Task: estimate the r2SCAN result for BaPdNiZn (R3m).
Answer: formation energy -0.4 eV per atom

Task: estimate the r²SCAN+D3(BJ) result for As4S3O (P1).
Answer: CBM effective mass 0.49 m₀

Q: What does r2SCAN give for HfNb$_2$MoC$_4$ (C2/m)?
A: The V/N is 11 Å3/atom.

Q: What does HSE06 give for a neutral Ti-on-Ta antisite (Ti$_{Ta}$) (next to 5 Si, 6 Ta and 4 Ti) in Ti$_5$Ta$_5$Si$_6$ (Amm2) (32-atom cell, from the pure elements) (remark: doubtful: it includes the strain energy of another functional's geometry)?
A: The defect formation energy is -0.2 eV.

Q: What does PBEsol+DMFT give for Fe (iron) (P6/mmm)?
A: The maximum dynamically screened moment of a d shell in the paramagnetic state is 0.592 μ_B, the maximum equal-time d-shell moment is 1.909 μ_B and the quasiparticle mass enhancement is 1.820.

Task: estimate the LDA result for Cd$_2$HgSe$_2$Te (010) (Cm) (11.0 Å film).
Answer: EA 4.8 eV

Task: estimate the r2SCAN result for a neutral vacancy on the Al sublattice (v$_{Al}$) in NbVAl$_2$ (P4/mmm) (32-atom cell).
Answer: mean outward relaxation of the nearest neighbours around the defect -0.010 Å and displacement d$_{max}$ of the most displaced host atom 0.073 Å

Q: What does r2SCAN give for MgAg$_2$Cu (100) (I4/mmm) (6.0 Å film)?
A: The vacuum work function is 4.2 eV.

Q: What does HSE06 give for Ir$_8$Rh$_2$Co (C2/m)?
A: The calculated band-gap energy is 0.0 eV.

Task: estimate the PBEsol+DMFT result for the (100) surface of Rb2PdH4 (P42/mnm) (5.8 Å film).
Answer: maximum dynamically screened moment of a d shell in the paramagnetic state 0.005 μ_B and maximum equal-time d-shell moment 0.658 μ_B

Q: What does HISS give for the (10-10) surface of La2Rh3Ge (P63/mmc) (9.7 Å film)?
A: The calculated band-gap energy is 0.0 eV.

Q: What does r²SCAN+D3(BJ)-ATM give for the (10-10) surface of Ag3CuIn3 (P63/mmc) (14.4 Å film)?
A: The surface energy γ is 0.8 J m-2.

Q: What does r2SCAN give for Be2Cd5GaSe8 (I222) (far pair)?
A: The minimum Ga–Ga separation is 5.908 Å.

Q: What does HSE06 give for Ga incorporated on the Si sublattice (Ga$_{Si}$) in KEuSiS$_4$ (P2$_1$/m) (1 in 4)?
A: The maximum local spin moment is 6.612 μ_B.

Q: What does HSE06 give for As incorporated on the Sn sublattice (As$_{Sn}$) (site 1 of 2) in CsRbMgSn (Amm2) (1 in 8)?
A: The calculated largest E$_g$ near the Fermi energy is 0.334 eV and the calculated E$_{gap}$ (HOMO-LUMO) is 0.000 eV.

Task: estimate the HSE06 result for Ni incorporated on the Co sublattice (Ni$_{Co}$) (next to 8 Co and 4 Pd) in Co$_5$Pd$_3$ (I4/mmm) (20% Ni).
Answer: mean density of states in a window of roughly ±0.4 eV centred on E$_F$ 0.394 states/eV per atom, spin polarization near the Fermi level -48.70 %, total spin moment per cell 10.21 μ_B and maximum local spin moment 2.283 μ_B